Compound  Space group  System  Functional  Remark  Result
sodium silver scandium oxide (NaAgSc$_{2}$O$_{4}$)  #10  (10$\bar{1}$) surface plane  HSE06, as a correction to r2SCAN+rVV10  from the mean of two faces 0.7 eV apart  IP_HSE06 5.07 eV; depth of the HSE06 conduction band minimum below the vacuum level 1.38 eV
Mg2Hf5O12  P-1  (111) surface, against: GaAs  HSE06, as a correction to r2SCAN  -  IP_HSE06 7.99 eV; depth of the HSE06 conduction band minimum below the vacuum level 1.66 eV
nickel selenate(112) surface  #63  -  HSE06, as a correction to r2SCAN+U+rVV10  -  IP_HSE06 9.20 eV; HSE06 electron affinity of the most stable surface 4.73 eV
CsMg4SbTe3  P21  (001) surface  HSE06, as a correction to r2SCAN+rVV10  -  IP_HSE06 6.84 eV; HSE06 electron affinity of the most stable surface 4.26 eV
H-type lanthanum disilicate(001) surface  -  against: SiC  HSE06, as a correction to r2SCAN  -  IP_HSE06 7.51 eV; depth of the HSE06 conduction band minimum below the vacuum level 0.93 eV
Ga$_{3}$Al$_{2}$O$_{10}$As(0001) surface  #148  -  HSE06, as a correction to r2SCAN+rVV10  -  IP_HSE06 10.56 eV; depth of the HSE06 conduction band minimum below the vacuum level 6.75 eV
RbW3O7F5  C2/m  (100) surface  HSE06, as a correction to r2SCAN+rVV10  -  IP_HSE06 9.81 eV; depth of the HSE06 conduction band minimum below the vacuum level 6.39 eV
InNHCl(001) surface  #6  -  HSE06, as a correction to r2SCAN+rVV10  -  IP_HSE06 8.18 eV; HSE06 electron affinity of the most stable surface 6.88 eV
AcLaN2  Cm  (10-1) facet  HSE06, as a correction to r2SCAN+rVV10  -  IP_HSE06 2.77 eV; depth of the HSE06 conduction band minimum below the vacuum level 1.29 eV
N$_{2}$H$_{8}$W$_{3}$S$_{13}$(10$\bar{1}$0) surface  #157  against: water  HSE06, as a correction to r2SCAN+rVV10  -  IP_HSE06 5.40 eV; depth of the HSE06 conduction band minimum below the vacuum level 2.74 eV
BaThS4  P21  (100) surface, against: TiO2  HSE06, with the vacuum from r2SCAN+rVV10  -  IP_HSE06 5.68 eV; depth of the HSE06 conduction band minimum below the vacuum level 3.94 eV
MgCs$_{2}$GeTe$_{2}$Se$_{2}$(100) surface  #5  -  HSE06, as a correction to r2SCAN+rVV10  a learned potential puts a cut that couldn't be used 0.07 J/m² lower  IP_HSE06 5.26 eV; HSE06 electron affinity of the most stable surface 2.76 eV